When Co3NiTi2 (space group Amm2) (on the lattice of Co3NiIn2) is calculated with PBEsol, the ⟨d_NN⟩ is 2.526 Å and the average Ti-site bond length (12 nearest neighbors) is 2.710 Å.

When Y2NClI2 (space group P-4m2) (on the lattice of La2NClI2) is calculated with PBEsol, the ⟨d_NN⟩ is 2.942 Å and the average Y-site bond length (4 nearest neighbors) is 2.709 Å.